* LaYSc2O8 [Cm]: LDA (remark: doubtful: it includes the strain energy of another functional's geometry) ΔE$_{mix}$ vs. Cm YScO$_{4}$ and Cm LaScO$_{4}$ 14.15 meV atom⁻¹